Computed values

compound; case; functional; remark; result
RuAl(110) (clean surface); "surface Ru atom (bonded to H, 6 Al and 4 Ru, and to C of the adsorbate; 0.1 Å above the adsorbate-free surface's top heavy atom; one of 2 alike) beside intact adsorbed Sn(NMe2)4, θ = 1.00 nm⁻²"; r2SCAN ΔSCF on r2SCAN+rVV10 geometries; "its lab check passed, but had no case like this; partly dissociated, with a bond stretched by over 18%; at best metastable, as a reacted form is lower"; "XPS chemical shift of Ru 3d5/2 from the substrate component 0.05 eV; initial-state part of BE(Ru 3d5/2) − BE(substrate Ru 3d5/2) 0.11 eV; relaxation contribution to the Ru 3d5/2 chemical shift with respect to the substrate peak -0.06 eV"
CH3C(C)CH(ads) → CH3CC(ads) + CH(ads) on TaSi2(10-12) with Si termination; -; harmonic transition-state theory on optB88-vdW//rev-vdW-DF2; the same calculation in rev-vdW-DF2 missed its lab check on barriers; "log₁₀ of the forward rate constant k_f (s⁻¹) at 200 °C -4.5; log₁₀ of the forward rate constant k_f (s⁻¹) at 300 °C -1.5; log₁₀ of the forward rate constant k_f (s⁻¹) at 400 °C 0.7; log10 of the reverse reaction rate per site in s⁻¹ at unit coverages and 300 °C 1.3"
SrTiO3 (perovskite, 4 f.u. cell, 1 Zr in place of Ti); stress-free, space group P1, pseudocubic axes a ≤ b ≤ c; LDA; "not checked against measurements; omits the quantum motion that keeps real SrTiO3 non-polar; includes local shifts around the defects"; "average Ti polar off-centering along a 0.014 angstrom; mean Ti polar displacement ⟨u_b⟩ 0.024 angstrom; mean polar displacement Δ_Ti along c 0.078 angstrom"
hydroxylated monoclinic HfO2(-111) surface (2.3 terminal OH/nm², 2.3 bridging OH/nm²); "S atom (bonded to 2 H, and to Hf of the surface; donating an H bond to O) of intact adsorbed H2S, θ = 0.76 nm⁻²"; HSE06 ΔSCF on r2SCAN+rVV10 geometries; not checked against measurements; E_B(S 2p3/2) − E_B(S 2p3/2 of S bonded to 2 H in gas-phase H2S) -1.74 eV